crystal; symmetry; system; theory; remark; result
α-cristobalite SiO₂(101) surface with 4.9 single silanol groups per nm²; -; "band of the bend of OH bonded to Si (mixed with the Si-O stretch of OH bonded to Si; the higher in wavenumber of 2 such; one mode per cell) at the reacting site before the step O-HfCl3* + iPrOH → O-HfCl2(OiPr)* + HCl (earlier: HfCl4 binds at O-H and loses Cl as HCl), simulation cell of 1.6 nm²"; PBEsol; not checked against measurements; integrated IR absorption intensity per cell, polarised along the surface normal 57 km/mol
amorphous ternary oxide containing indium and zinc in a mole ratio of 1 to 5; -; Zn atom (bonded to 4 O at 1.95 to 2.01 Å), sample 4, generated by quenching, no defect introduced; HSE06 on r2SCAN geometries; "such values missed their lab check; a learned potential made the glass"; ⁶⁷Zn quadrupole coupling constant (C_Q) 15.8 MHz
BN; F-43m; Mn on B's site, charge 0, spin 2, about D2d symmetry, nucleus: B with 4 N at 1.54 to 1.58 Å, 2.6 Å from the atom with the most spin, mean of 8 alike; r2SCAN on HSE06 geometries; the ground state is unsure; ∫(ρ↑ − ρ↓) dV over the atom's Voronoi cell 0.015 electrons
amorphous ternary oxide containing indium and gallium in a mole ratio of 1 to 2; -; "Ga atom (bonded to 4 O and 1 H; to 5 O without the defect; 2.00 Å from the defect) at an O vacancy holding one H (charge -1; as H on metal; the missing O was bonded to 3 Ga; nearest metals Ga at 1.6 Å, Ga at 2.1 Å, Ga at 2.9 Å, In at 3.1 Å and In at 3.4 Å)"; r2SCAN; "not checked against measurements; a learned potential made the glass; metals trap two of the electrons, and in HSE06 such forms are almost never as stable as charge +1; includes a lasting rearrangement of the glass; without the cell's charged background, about 0.2 eV higher per unit of positive charge; with the core hole its sign may differ"; "Ga 1s binding energy shift in the initial-state approximation, relative to the Ga mean in the pristine film 0.47 eV; initial-state Ga 1s core-level binding energy shift relative to the same atom in the defect-free structure 0.60 eV"
I atom adsorbed on the Co/Si-terminated (110) surface of CoSi₂; -; -; r2SCAN+rVV10//rev-vdW-DF2; the same calculation in rev-vdW-DF2 missed its lab check on binding energies; "ΔG of adsorption at 200 °C and a pressure of 10 Pa, harmonic adsorbate model -1.81 eV; ΔG of adsorption at 300 °C and a pressure of 10 Pa, harmonic adsorbate model -1.61 eV; ΔG of adsorption at 400 °C and a pressure of 10 Pa, harmonic adsorbate model -1.41 eV"
metathesis reaction InH₂F + SiH₄ → InH₃ + SiH₃F in the gas phase; -; -; transition-state theory with Eckart tunneling on CCSD(T)//ωB97X-D3(BJ); "not checked against measurements; overstated, as the saddle lies below the reactants; its basis overbinds saddles with such heavy atoms, so the barrier is probably too low"; "log₁₀ of the rate coefficient in cm³ molecule⁻¹ s⁻¹ at 100 °C in the high-pressure limit -13.8; log₁₀ of the rate coefficient in cm³ molecule⁻¹ s⁻¹ at 200 °C in the high-pressure limit -13.6; log₁₀ of the rate coefficient in cm³ molecule⁻¹ s⁻¹ at 300 °C in the high-pressure limit -13.4; log₁₀ of the rate coefficient in cm³ molecule⁻¹ s⁻¹ at 400 °C in the high-pressure limit -13.2"
dissociation of adsorbed Ti(C₆H₆) into adsorbed Ti and adsorbed C₆H₆ on the mixed N/Ti-terminated TiN(100) surface; -; -; rev-vdW-DF2; this method missed its lab check; forward activation barrier from the adsorbed reactant 1.85 eV
amorphous ternary oxide containing gallium and zinc in a mole ratio of 1 to 2; -; Zn atom (bonded to 4 O at 1.93 to 2.09 Å), sample 5, generated by quenching, no defect introduced; r2SCAN; "such values missed their lab check; a learned potential made the glass"; "⁶⁷Zn quadrupole coupling constant (C_Q) -23.3 MHz; quadrupolar asymmetry parameter ηQ 0.47"
dimerized Si₀.₅Ge₀.₅(100)-(2×1) with all dimer atoms singly capped by chlorine; -; "etch step (*Ge)SiCl3 + H(g) → *Ge• + SiHCl3(g) (H• breaking the last Si-Ge back bond, from the Si side; once the site has reacted with 2 Cl2), at a site with one Si that starts bonded to Cl at 2.07, Cl at 2.07, Cl at 2.08, Cl at 2.69 and Ge at 2.55 Å, whose 2.55 Å bond breaks, 1.22 nm² cell"; r2SCAN+rVV10; "includes the strain of a crowded layer; may include the relief of strain in an etched pit; one random arrangement of the alloy; other bonds change too"; zero-point energy correction to the reaction energy from separated reactants to separated products 0.22 eV
uncoated W₂N(001) in the tetragonal β-Mo₂N structure type; -; ordered monolayer of the thiol C18H38S (R-SH → RS* + ½ H2, R = octadecyl), 3.64 molecules/nm², 2 per cell; rev-vdW-DF2; not checked against measurements; WF of the uncoated surface 4.23 eV
shorted Hf₀.₅Zr₀.₅O₂-based FeCAP (Pca21 phase, (111) orientation) with Ir(111) electrodes; -; 6 cation planes thick, ordered alloy, fcc Ir strained to fit the film, abrupt single-domain model, polarization counted from cubic fluorite, with 1/2 O added and 1/2 H added for each outermost cation at its top interface, polarized toward the top interface; PBEsol on r2SCAN+rVV10 geometries; "not checked against measurements; includes any change in the interface's reconstruction"; interface hydroxylation energy vs. O₂ and H₂ at 0 K, without corrections -2.67 eV per OH added
MoO₂Br₂* → MoOBr₂* + O* on Mo-precovered, Si-terminated tetragonal MoSi₂(112) (19.4 Mo/nm²); -; A = 1.24 nm²; harmonic transition-state theory on rev-vdW-DF2; "this method missed its lab check on clean surfaces' barriers; the barrier may be far too high, as the path may not begin at the reactant's lowest pose; may be too fast, as any rise to the separated fragments isn't counted"; reactive sticking coefficient at 300 °C (log10) 0.0
amorphous-phase Ga₂O₃; -; O atom (bonded to 3 Ga at 1.82 to 2.00 Å) (the 3rd highest in coupling of 3 such), sample 8, generated by quenching, no defect introduced; HSE06 on r2SCAN geometries; "such values missed their lab check; a learned potential made the glass"; ¹⁷O quadrupolar coupling constant C_Q 4.80 MHz
interfacial Ge dangling bond (Si₂Ge back-bonds) at SiO₂ on unstrained Si₀.₂₅Ge₀.₇₅(001); -; 1.4 Å into the Si0.25Ge0.75 from interface 1, total charge 0, reaction: Ge-H → bare Ge + H in a nearby bond; r2SCAN; "one path at one site in one model; the same calculation in HSE06 missed its lab check"; energy of the final state relative to the initial state 1.53 eV
bare Ge(100) in the p(2×2) buckled-dimer reconstruction; -; "C atom (bonded to H and 2 C; one of 4 alike) of intact adsorbed benzene, coverage 0.78 × 10¹⁴ cm⁻²"; r2SCAN ΔSCF on r2SCAN+rVV10 geometries; not checked against measurements; "core-level C 1s binding-energy shift (relative to C bonded to H and 2 C in gaseous C6H6) -1.54 eV; initial-state part of the C 1s shift (relative to C bonded to H and 2 C in gaseous C6H6) 0.59 eV; final-state (screening) part of the C 1s shift (relative to C bonded to H and 2 C in gaseous C6H6) -2.13 eV"
tetragonal strontium titanate; -; Pt substitutional on Ti, charge +1, spin 1/2, about C1 symmetry, nucleus: Pt with 6 O at 1.93 to 1.99 Å, part of the defect and with the most spin; HSE06; "transition-metal guests' couplings missed their lab check; much of the isotropic part may be the PAW potential's error; some of the distortion may be the host's own; the orbital term is left out, and may be large"; "smallest-magnitude principal value of the ¹⁹⁵Pt hyperfine tensor -403 MHz; platinum-195 hyperfine interaction principal value of second-largest magnitude -408 MHz; ¹⁹⁵Pt principal hyperfine coupling constant (largest in magnitude) -1053 MHz; ¹⁹⁵Pt isotropic hyperfine coupling, core-polarization part -979 MHz"
reaction in which H₂O₂ oxidises the Ge–Ge bond of the germanium model fragment Ge(GeH₃)₂(OH)-GeH₃ in an aqueous medium; -; oxidation by a one-step mechanism, 1 mol dm⁻³ etchant, 3 explicit water molecules added; PBE0-D3(BJ)/SMD//B3LYP-D4; "this method missed its lab check; the change with temperature is unreliable; another saddle is lower in this method; ωB97M-V's barriers for Ge and SiGe are far above those from measured etch rates"; log10 of the Eyring rate constant per bond (s⁻¹) at 80 °C and 1 M etchant -9.9
Re_6 supported on β-Si₃N₄ (101̄0) with 4.5 NH₂ per nm² and 4.5 NH per nm²; -; most stable cluster geometry obtained, surface reaction not included; r2SCAN+rVV10; "this method missed its lab check; may include a change of the surface itself"; "energy gain per atom on clustering of isolated adatoms (positive if clustering is favorable) 4.18 eV; ΔE per atom relative to bulk metal 3.02 eV; binding energy per atom relative to free atoms (positive = bound) 4.94 eV"
monoclinic ZrO2; P21/c; Mg on Zr's site next to Si on Zr's site, charge -1, spin 1/2, about C1 symmetry, nucleus: Zr with 7 O at 2.09 to 2.19 Å, 2.09 Å from the atom with the most spin; HSE06; this charge is never the stable one; "quadrupole interaction constant eQV_zz/h for zirconium-91 -34.0 MHz; electric field gradient asymmetry parameter 0.42; ∫(ρ↑ − ρ↓) dV over the atom's Voronoi cell -0.018 electrons; s-projected spin magnetization within the atom's PAW sphere -0.003 electrons; PAW-sphere p spin population of the atom -0.001 electrons; integrated d spin density inside the atomic PAW sphere -0.014 electrons"
SiO2 on Si(111); -; "O atom (bonded to 2 Si at 1.59 to 1.78 Å with an angle of 120°; 2.3 Å from the defect's centre; 5.8 Å into the amorphous SiO2 from the other interface) at interstitial H (charge -1; 6.0 Å into the amorphous SiO2 from the interface) in a stack"; r2SCAN ΔSCF on HSE06 geometries; "atoms' shifts narrowly missed their lab check; one small model of the interface"; O 1s core-level shift with respect to the mean binding energy in the interior of a-SiO₂ without the defect -2.51 eV
normal Si-Si bond near the SiO₂/Si₀.₅Ge₀.₅(001) interface (relaxed Si₀.₅Ge₀.₅); -; 0.7 Å into the Si0.5Ge0.5 from interface 2, total charge 0, reaction: Si-Si + H2 → Si-H + H-Si; HISS; "one path at one site in one model; not checked against measurements"; "EIS − E(site⁰) − E(H₂, gas) 0.26 eV; ETS − E(site⁰) − E(H₂, gas) 2.53 eV; final-state energy on the reaction path, measured from the unreacted neutral site and isolated H₂ 1.19 eV"
a 6-atom Zn cluster on monolayer MoS2; -; unreacted with the surface; rev-vdW-DF2; "the same calculation in r2SCAN+rVV10 missed its lab check; a larger cell may hold a lower, longer shape"; heaped or upright form energy, taken relative to the flat-lying form 0.25 eV
clean monoclinic HfO₂(1̄11); -; "reaction SiCl3* → SiCl2* + Cl* (further dissociation; following Si2Cl6 → SiCl3* + SiCl3*; the grafted Si is bonded to one O of the surface; SiCl3 = trichlorosilyl), surface supercell of 1.31 nm²"; transition-state theory on RPBE//r2SCAN+rVV10; "not checked against measurements; this method's largest rise lies between other states"; "log k (base 10, s⁻¹), 100 °C -2.9; log k (base 10, s⁻¹), 200 °C 0.2; log k (base 10, s⁻¹), 300 °C 2.3; log k (base 10, s⁻¹), 400 °C 3.7"
monoclinic P21/c Hf₀.₇₅Zr₀.₂₅O₂ doped with 3.12% Ge on the cation sites; -; relaxed lattice parameters and positions (zero stress), one Hf₂₃Zr₈GeO₆₄ SQS, no configurational averaging; r2SCAN+rVV10; -; "average Bader charge of Ge 2.51 e; average Bader charge of Hf 2.72 e; average Bader charge of Zr 2.69 e; average Bader charge of O -1.35 e"
a-InGaZnO (In:Ga:Zn = 1:3:6); -; "H atom (neighbours Ga at 1.61 Å (which has 3 O), Zn at 1.76 Å (3 O); nearest O at 2.76 and 2.80 Å) at an O vacancy holding two H (charge 0; as two H on metals; the missing O was bonded to 1 Ga and 3 Zn; nearest metals Ga at 1.6 Å, Zn at 2.1 Å, Zn at 2.2 Å, Zn at 2.7 Å and Zn at 3.4 Å)"; r2SCAN; "such values missed their lab check, which had only other elements; a learned potential made the glass"; "quadrupolar coupling C_Q(²H) 0.076 MHz; quadrupolar asymmetry parameter ηQ 0.30"
gaseous InCl3(OH2); -; name: aquatrichloroindium; G0W0@ωB97X-D3(BJ)//ωB97X-D3(BJ); not checked against measurements; "vertical ionization energy from occupied level 8 (counted from the HOMO, degenerate levels as one) 21.3 eV; vertical ionization energy from occupied level 9 (counted from the HOMO, degenerate levels as one) 24.0 eV; vertical ionization energy from occupied level 10 (counted from the HOMO, degenerate levels as one) 24.7 eV; vertical ionization energy from occupied level 11 (counted from the HOMO, degenerate levels as one) 25.9 eV; vertical ionization energy from occupied level 12 (counted from the HOMO, degenerate levels as one) 26.2 eV; vertical ionization energy from occupied level 13 (counted from the HOMO, degenerate levels as one) 34.9 eV"
amorphous In-Ga-Zn oxide (In:Ga:Zn = 5:1:3); -; Ga atom (bonded to 4 O at 1.80 to 1.90 Å), defect-free, quenched sample 6; r2SCAN; "such values missed their lab check; a learned potential made the glass"; "⁷¹Ga QCC (C_Q) -20.1 MHz; quadrupolar asymmetry parameter ηQ 0.56"
C replacing Si at the coincidence heterointerface of the tetragonal polymorph of MoSi₂, (110) face, and the N-terminated (0001) face of WC-prototype TaN; -; substituting for Si 1.2 Å from the interface plane, one solute atom per 0.71 nm², matched at 4:9 surface cells, rotated by 0.1°, TaN strained by 2.8% and 2.5%; r2SCAN; "not checked against measurements; an idealized interface, with no sites tried inside the TaN; the solute relaxes over 1 Å off that site"; energy change on moving the solute from a substitutional site in bulk MoSi₂ to the segregation site -1.32 eV
a-InGaZnO (In:Ga:Zn = 1:2:1); -; "O atom (bonded to 2 Ga and 2 Zn; 2.77 Å from the defect) at an O vacancy (charge 0; the missing O was bonded to 2 Ga and 1 Zn; nearest metals Ga at 1.6 Å, Ga at 1.9 Å, Zn at 2.6 Å, Ga at 3.0 Å and Ga at 3.1 Å)"; r2SCAN; "such values missed their lab check; a learned potential made the glass"; "¹⁷O quadrupolar coupling constant C_Q 1.78 MHz; quadrupolar asymmetry parameter ηQ 0.64"
gaseous BaS; -; name: barium monosulfide; G0W0@ωB97X-D3(BJ)//ωB97X-D3(BJ); not checked against measurements; "vertical ionization energy from occupied level 2 (counted from the HOMO, degenerate levels as one) 6.0 eV; vertical ionization energy from occupied level 3 (counted from the HOMO, degenerate levels as one) 15.7 eV"
CH adsorbed on the O-precovered (12.1 nm⁻²), Si-terminated (112) surface of tetragonal WSi₂; -; A = 1.24 nm²; rev-vdW-DF2; "the surface itself rearranges; the layer rearranges into a higher form than its reference, and a lower one may exist; may include a further rebuilding of the surface"; "net Bader charge of the adsorbate -1.07 e; work function shift upon adsorption 0.18 eV; highest harmonic vibrational frequency of the adsorbate 2909 cm-1"
polar orthorhombic (Pca21) Hf0.5Zr0.5O2 with La on 6.25% of the cation sites, compensating vacancies on 1.56% of the O sites and uncompensated vacancies on 1.56% of the O sites; -; stress-free, one quasi-random Hf15Zr15La2O62 cell, uniform polarization reversal with the polar and spacer layers swapping roles; HSE06 on r2SCAN+rVV10 geometries; not checked against measurements; ferroelectric switching energy barrier 54.2 meV per formula unit